Computed values

Y2NiS in Cmcm, No. 63 / r²SCAN / optical dielectric constant (real part, 633 nm) -5.8 / imaginary part of the relative permittivity at 633 nm 13
LaAg5 in P6/mmm, No. 191 / r²SCAN / optical dielectric constant (real part, 633 nm) -12 / imaginary part of the relative permittivity at 633 nm 12
Sc6Ni2Ag in Immm / r²SCAN / optical dielectric constant (real part, 633 nm) -1.8 / imaginary part of the relative permittivity at 633 nm 16
La2Sc4Ge3O2 in I4/mmm / r²SCAN / optical dielectric constant (real part, 633 nm) 8.1 / imaginary part of the relative permittivity at 633 nm 12
Ba2SrPt4Sb3 in P-4m2, No. 115 / r2SCAN+rVV10 / optical dielectric constant (real part, 633 nm) 1.3 / imaginary part of the relative permittivity at 633 nm 13
Sc4Pd2AuGa in R-3m / r²SCAN / optical dielectric constant (real part, 633 nm) -1.6 / imaginary part of the relative permittivity at 633 nm 8.1
Tm2RuB6 in Pbam, No. 55 / r²SCAN / optical dielectric constant (real part, 633 nm) 15 / imaginary part of the relative permittivity at 633 nm 18
Mg3Rh2PdIn3 in P-62m, No. 189 / r²SCAN / optical dielectric constant (real part, 633 nm) -2.7 / imaginary part of the relative permittivity at 633 nm 14
Pd5ZnIn2 in Pbam, No. 55 / r²SCAN / optical dielectric constant (real part, 633 nm) -11 / imaginary part of the relative permittivity at 633 nm 16
BaPd2In2 in I4/mmm, No. 139 / r²SCAN / optical dielectric constant (real part, 633 nm) -11 / imaginary part of the relative permittivity at 633 nm 8.3
Rh4Pb5 in Fmmm, No. 69 / r²SCAN / optical dielectric constant (real part, 633 nm) -4.5 / imaginary part of the relative permittivity at 633 nm 22
CoRuGaSi in F-43m, No. 216 / r²SCAN / optical dielectric constant (real part, 633 nm) 3.4 / imaginary part of the relative permittivity at 633 nm 17
Pd2Sb in Cmc21, No. 36 / r²SCAN / optical dielectric constant (real part, 633 nm) -6.8 / imaginary part of the relative permittivity at 633 nm 19
PdSiSb in P21/c, No. 14 / r²SCAN / optical dielectric constant (real part, 633 nm) 17 / imaginary part of the relative permittivity at 633 nm 35
Ni2CoAl in I4/mmm / r²SCAN / optical dielectric constant (real part, 633 nm) -8.0 / imaginary part of the relative permittivity at 633 nm 24
Y2PtGe6 in Amm2, No. 38 / r²SCAN / optical dielectric constant (real part, 633 nm) -1.0 / imaginary part of the relative permittivity at 633 nm 22
Sc4AsS4 in I4/m, No. 87 / r²SCAN / optical dielectric constant (real part, 633 nm) 6.6 / imaginary part of the relative permittivity at 633 nm 5.2
Hf2Rh in I4/mmm, No. 139 / r²SCAN / optical dielectric constant (real part, 633 nm) 7.6 / imaginary part of the relative permittivity at 633 nm 22
Zr4CBi2N in P-3m1, No. 164 / r²SCAN / optical dielectric constant (real part, 633 nm) -2.4 / imaginary part of the relative permittivity at 633 nm 16
ScMgZn17 in R3m, No. 160 / r²SCAN / optical dielectric constant (real part, 633 nm) -4.0 / imaginary part of the relative permittivity at 633 nm 37
SrCaPdCu in Amm2 / r²SCAN / optical dielectric constant (real part, 633 nm) -6.9 / imaginary part of the relative permittivity at 633 nm 14
Ba3Pd2Au3 in Cmcm, No. 63 / r²SCAN / optical dielectric constant (real part, 633 nm) 0.22 / imaginary part of the relative permittivity at 633 nm 10
Fe2VGa in P4/mmm / r²SCAN / optical dielectric constant (real part, 633 nm) 6.1 / imaginary part of the relative permittivity at 633 nm 34
Nb7B4C4 in Immm, No. 71 / r²SCAN / optical dielectric constant (real part, 633 nm) 5.5 / imaginary part of the relative permittivity at 633 nm 34
BaAuZnSn2 in I-4m2, No. 119 / r²SCAN / optical dielectric constant (real part, 633 nm) 6.8 / imaginary part of the relative permittivity at 633 nm 21
Ca4Mg3In2 in P-3m1, No. 164 / r²SCAN / optical dielectric constant (real part, 633 nm) -7.6 / imaginary part of the relative permittivity at 633 nm 13
YMgAgGa in F-43m / r²SCAN / optical dielectric constant (real part, 633 nm) 0.12 / imaginary part of the relative permittivity at 633 nm 17
Li7Ba2 in R-3m, No. 166 / r²SCAN / optical dielectric constant (real part, 633 nm) -9.2 / imaginary part of the relative permittivity at 633 nm 3.7
Sc2Pd5In in Pbam, No. 55 / r²SCAN / optical dielectric constant (real part, 633 nm) 7.8 / imaginary part of the relative permittivity at 633 nm 28
RhIr2Ga4 in I4/mmm, No. 139 / r²SCAN / optical dielectric constant (real part, 633 nm) 1.9 / imaginary part of the relative permittivity at 633 nm 18
PrCuIn in P-62m / r²SCAN / optical dielectric constant (real part, 633 nm) 4.0 / imaginary part of the relative permittivity at 633 nm 21
CeNi9Si2 in I41/amd / r²SCAN / optical dielectric constant (real part, 633 nm) -11 / imaginary part of the relative permittivity at 633 nm 26